Simulation summary

formula	system	method	remark	mean reaction energy (from zero up to this coverage) [eV]	mean reaction energy (from 1.8 per nm² up to this coverage) [eV]
initially clean monoclinic WO₃(001) with 2.8 HF per nm² adsorbed	reaction HF(g) → HF(surface, split or whole), periodic surface cell, 1.08 nm² in area	r2SCAN+rVV10	not checked against measurements	-1.05	-1.00